DFT results

We ran r²SCAN on MgHf2Au3 in P4/mmm (at 5 GPa) (remark: without LO-TO splitting) and found that its ω_max(Γ) is 256 cm⁻¹.
When rock-salt SnSb in Fm-3m is calculated with r2SCAN+rVV10, the electronic DOS in a window of about ±0.4 eV centered on the Fermi energy is 0.386 states/eV per atom.
We ran DD-PBE0 on Rb2KTeH in P4/mmm (uniaxially strained by +3% along [100], zero transverse strain) and found that its theoretical band gap E_g is 4.09 eV.
When Ag3PS4 in Pmn21 (+1.5% biaxial strain in the (001) plane, other dimensions held) is calculated with GGA-PBEsol, the strain energy is 3.738 meV atom⁻¹ and the average of the two in-plane principal stresses (tension taken as positive) is 1.877 GPa.
We ran TPSS on Na2YScS4 in P-3m1 and found that its theoretical band gap E_g is 2.04 eV.
We ran r²SCAN on Ba2CuS3 in Immm and found that its theoretical density is 4.461 g/cc, its average nearest-neighbor distance is 2.588 Å, its a-axis lattice constant is 4.361 Å, its b lattice parameter is 4.823 Å, its cell parameter along the c axis is 15.37 Å and its S-site bond distance averaged over the first neighbor shell is 2.352 Å.
We ran GGA-PBEsol on BaCuGe3 in I4mm and found that its electronic DOS in a window of about ±0.2 eV centered on the Fermi energy is 0.210 states/eV per atom, its ħω_p (directional average) is 4.885 eV, its bare in-plane plasma frequency ω_p,ab is 5.782 eV, its unscreened plasma frequency along c is 2.176 eV, its direction-averaged resistivity scaling figure of merit (ρ_0λ) is 21.17 10⁻¹⁶ Ω m² and its (ρλ)_ab is 15.40 10⁻¹⁶ Ω m².
When BaLa3Pd in Pm-3m is calculated with DFT-LDA (remark: without LO-TO splitting), the ω_max(Γ) is 150 cm⁻¹.
When LaSc3O6 in R3 is calculated with r²SCAN (remark: doubtful), the electron band mass is 3.30 mₑ.
When ordered ScZrSi0.5Ge1.5As2 in Fmm2 is calculated with r²SCAN, the theoretical density is 5.996 g/cc, the average nearest-neighbor distance is 2.693 Å, the a-axis lattice constant is 7.345 Å, the b lattice parameter is 7.355 Å, the cell parameter along the c axis is 16.77 Å and the average distance d_avg from Ge to the 8 nearest atoms is 2.771 Å.
We ran GGA-PBEsol on In3Ga2N4As in R3m ([0001] axis strained uniaxially by +0.75%) and found that its lowest q = 0 optical phonon frequency ν_opt (minus sign if imaginary) is 42.25 cm⁻¹.
We ran HSE on ordered Sn0.5Ge0.25Si0.25O2 in Cmmm and found that its theoretical lowest direct bandgap is 3.407 eV.
We ran PBEsol+SOC on Ni5Ag3 in Cmmm and found that its electronic DOS in a window of about ±0.2 eV centered on the Fermi energy is 1.418 states/eV per atom, its maximum local spin moment is 0.508 μ_B and its highest atom-resolved orbital moment m_L in absolute value is 0.058 μ_B.
We ran HSE03 on Rb2SF4Cl2 in I4/m and found that its theoretical lowest direct bandgap is 2.867 eV.
We ran r²SCAN on Cd3Mg2SeTe4 in I-4m2 (at 1 GPa) and found that its theoretical band gap E_g is 1.65 eV.
We ran HSE on Mg2PtAuGa in C2/c and found that its electronic DOS in a window of about ±0.4 eV centered on the Fermi energy is 0.258 states/eV per atom and its maximum phonon frequency at Γ (simulation cell) is 283.3 cm⁻¹.
We ran r²SCAN on TiWAl in I4mm and found that its (ρλ)_ab is 8.671 10⁻¹⁶ Ω m² and its ρ × λ parallel to the c axis is 32.79 10⁻¹⁶ Ω m².
When TiO3 in P6322 (same cell size and shape as IrO3) is calculated with MN15-L, the electronic DOS in a window of about ±0.2 eV centered on the Fermi energy is 0.143 states/eV per atom, the spin polarization near E_F is -100 % and the maximum local spin moment is 0.706 μ_B.
We ran PBEsol+SOC on Cu2CoCrO4 in C2/m and found that its maximum local spin moment is 2.611 μ_B and its highest atom-resolved orbital moment m_L in absolute value is 0.027 μ_B.
When Ag3Zn2 in C2/m is calculated with r²SCAN, the electronic DOS in a window of about ±0.4 eV centered on the Fermi energy is 0.249 states/eV per atom and the maximum phonon frequency at Γ (simulation cell) is 182.9 cm⁻¹.
We ran r²SCAN on KNa2Sb in R3m (remark: doubtful) and found that its directional harmonic mean hole mass ⟨1/m_h*⟩⁻¹ is 0.562 mₑ.
When LuHBr in R-3m is calculated with r2SCAN+D3(BJ), the volume is 18.6 A^3/atom.
We ran GGA-PBEsol on K2PbSSe in P21/m and found that its static k value is 10.0.
We ran PET-MAD-S 1.6 (machine-learned potential) on GaAl6As5Bi2 in R3m and found that its formation energy is -0.36 eV/atom.